{"formula": "pseudomorphic Al0.25Ga0.75N on GaN(0001)", "case": "N atom (bonded to 4 Ga at 1.91 to 1.99 Å; 2.3 Å from the defect's centre; 1.6 Å into the GaN from the interface at the Ga face (0001) of GaN) at interstitial H (charge -1; 2.9 Å into the GaN from the interface at the Ga face (0001) of GaN) in a stack", "xc": "DFT-HSE06", "remark": "one small model of the interface; the alloy is an ordered stand-in", "intrinsic-atomic-orbital (IAO) charge of N (ground state) [e]": -0.85}
{"formula": "a-HfO2/a-InGa3Zn2O8 stack", "case": "added N atom (bonded to 1 O at 1.23 Å, 1 In at 2.30 Å and 1 Hf at 2.59 Å; 0.1 Å into the amorphous HfO2 from the interface) at an O vacancy with added N (charge +3; spin moment 2 μB; 0.1 Å into the amorphous HfO2 from the interface) in a stack", "xc": "DFT-HSE06", "remark": "one small model of the interface; includes a wider rearrangement of the stack; atoms move off their sites", "intrinsic-atomic-orbital (IAO) charge of N (ground state) [e]": -0.16}